First-principles data

Compound, Symmetry, System, Functional, Result
C, Fd-3m, "+2.4% uniaxial strain along [111], other dimensions held", r²SCAN, elastic strain energy 11.57 meV atom⁻¹; uniaxial normal stress (compression negative) 27.18 GPa
tetragonal BaO2, -, +0.75% uniaxial strain along [110], CHGNet 0.3.0 (machine-learned potential), elastic strain energy 0.300 meV atom⁻¹; uniaxial normal stress (compression negative) 0.692 GPa
trigonal MgCd3Hg2S6, "P3m1, #156", +0.8% uniaxial strain along [11-20], r²SCAN, elastic strain energy 0.237 meV atom⁻¹; uniaxial normal stress (compression negative) 0.376 GPa
monoclinic As4Se3Te3, "Cm, #8", -3% biaxial strain in the (100) plane, rVV10, elastic strain energy 14.05 meV atom⁻¹; average in-plane stress (tensile positive) -2.913 GPa
CaPtPb2O6, Cmmm, +1.5% uniaxial strain along [100], MS-B86bl, elastic strain energy 1.453 meV atom⁻¹; uniaxial normal stress (compression negative) 2.272 GPa
NaCl-type CdS, -, "+3% biaxial strain in the (111) plane, other dimensions held", MACE-MPA-0 (machine-learned potential), elastic strain energy 17.57 meV atom⁻¹; average in-plane stress (tensile positive) 4.204 GPa
rhombohedral MgZnSe2, "R-3m, #166", "+2% biaxial strain in the (0001) plane, other dimensions held", PET-MAD-S 1.6 (machine-learned potential), elastic strain energy 8.159 meV atom⁻¹; average in-plane stress (tensile positive) 3.174 GPa
rhombohedral Ga2TeSe, "R3m, #160", +3% biaxial strain in the (0001) plane, SevenNet-l3i5+D3(BJ) (machine-learned potential), elastic strain energy 11.70 meV atom⁻¹; average in-plane stress (tensile positive) 2.237 GPa
MgYScHfO6, R3, -3.6% biaxial strain in the (0001) plane, MACE-MPA-0+D3(BJ) (machine-learned potential), elastic strain energy 33.25 meV atom⁻¹; average in-plane stress (tensile positive) -12.56 GPa
Ga5AlN6, Cmmm, -1% biaxial strain in the (001) plane, GFN1-xTB (tight binding), elastic strain energy 1.756 meV atom⁻¹; average in-plane stress (tensile positive) -2.590 GPa
rhombohedral InGa4As2Sb3, "R3m, #160", -0.75% uniaxial strain along [0001], PET-OMat-S (machine-learned potential), elastic strain energy 0.458 meV atom⁻¹; uniaxial normal stress (compression negative) -0.676 GPa
tetragonal Bi2O2Se, "I4/mmm, #139", "+3% biaxial strain in the (110) plane, other dimensions held", PBEsol, elastic strain energy 17.91 meV atom⁻¹; average in-plane stress (tensile positive) 5.106 GPa
orthorhombic HgP2, "Pna2_1, #33", -1.5% uniaxial strain along [001], optB88-vdW, elastic strain energy 0.925 meV atom⁻¹; uniaxial normal stress (compression negative) -0.835 GPa
rhombohedral CoNiGeSi3, "R3m, #160", +0.8% uniaxial strain along [0001], SevenNet-l3i5 (machine-learned potential), elastic strain energy 0.272 meV atom⁻¹; uniaxial normal stress (compression negative) 0.793 GPa
tetragonal Rb2In2PbSn, "P4mm, #99", +5.4% shear strain between [001] and [110], MACE-MPA-0 (machine-learned potential), elastic strain energy 2.121 meV atom⁻¹; shear stress 0.341 GPa
hexagonal YHBrI, "P6_3mc, #186", +2% uniaxial strain along [0001], r2SCAN+D3(BJ), elastic strain energy 0.767 meV atom⁻¹; uniaxial normal stress (compression negative) 0.472 GPa
monoclinic Pb5SeTe4, "C2/m, #12", +3% biaxial strain in the (010) plane, r²SCAN, elastic strain energy 14.81 meV atom⁻¹; average in-plane stress (tensile positive) 2.238 GPa
triclinic CsYIn2I4Br2, "P1, #1", -1% uniaxial strain along [001], PET-OMat-S (machine-learned potential), elastic strain energy 0.115 meV atom⁻¹; uniaxial normal stress (compression negative) -0.069 GPa
anticotunnite Li2O, -, -0.5% uniaxial strain along [010], PBEsol, elastic strain energy 0.092 meV atom⁻¹; uniaxial normal stress (compression negative) -0.782 GPa
rhombohedral MgCd2Zn2O5, "R3m, #160", +2% biaxial strain in the (10-10) plane, SevenNet-0+D3(BJ) (machine-learned potential), elastic strain energy 4.971 meV atom⁻¹; average in-plane stress (tensile positive) 2.914 GPa
rhombohedral ScGaN2, "R-3m, #166", +0.8% uniaxial strain along [11-20], SCAN+rVV10, elastic strain energy 0.300 meV atom⁻¹; uniaxial normal stress (compression negative) 1.795 GPa
orthorhombic BaYCuS3, "Cmcm, #63", +3.38% shear strain between [001] and [010], optPBE-vdW, elastic strain energy 1.224 meV atom⁻¹; shear stress 0.496 GPa
rock-salt SrO, "Fm-3m, #225", -2.4% uniaxial strain along [111], r2SCAN+D4, elastic strain energy 4.181 meV atom⁻¹; uniaxial normal stress (compression negative) -3.192 GPa
Cd2SnGeP4, I-4, +3.6% biaxial strain in the (100) plane, PBEsol, elastic strain energy 16.43 meV atom⁻¹; average in-plane stress (tensile positive) 3.003 GPa
orthorhombic AlNbO4, "Cmmm, #65", -3% uniaxial strain along [100], SCAN, elastic strain energy 19.39 meV atom⁻¹; uniaxial normal stress (compression negative) -20.02 GPa
tetragonal In4N2PAs, "I-4, #82", "+3% biaxial strain in the (001) plane, other dimensions held", optB88-vdW, elastic strain energy 18.95 meV atom⁻¹; average in-plane stress (tensile positive) 4.612 GPa
rhombohedral B5PAsSb3, "R3m, #160", +0.75% biaxial strain in the (10-10) plane, CHGNet 0.3.0 (machine-learned potential), elastic strain energy 0.793 meV atom⁻¹; average in-plane stress (tensile positive) 1.034 GPa
NiCu4, I4/m, "+2.4% biaxial strain in the (001) plane, other dimensions held", PET-OMAD-S (machine-learned potential), elastic strain energy 13.03 meV atom⁻¹; average in-plane stress (tensile positive) 7.447 GPa
zinc-blende MgSe, F-43m, -2.4% biaxial strain in the (111) plane, r²SCAN, elastic strain energy 9.188 meV atom⁻¹; average in-plane stress (tensile positive) -2.358 GPa
chalcopyrite GaAlN2, -, "-2.25% biaxial strain in the (001) plane, other dimensions held", r²SCAN, elastic strain energy 16.86 meV atom⁻¹; average in-plane stress (tensile positive) -11.18 GPa
rhombohedral Sr2AsCl, "R-3m, #166", +1% biaxial strain in the (0001) plane, LDA, elastic strain energy 1.131 meV atom⁻¹; average in-plane stress (tensile positive) 0.665 GPa
tetragonal SnGeS4, "I-4, #82", +1.5% biaxial strain in the (100) plane, LDA, elastic strain energy 1.606 meV atom⁻¹; average in-plane stress (tensile positive) 0.781 GPa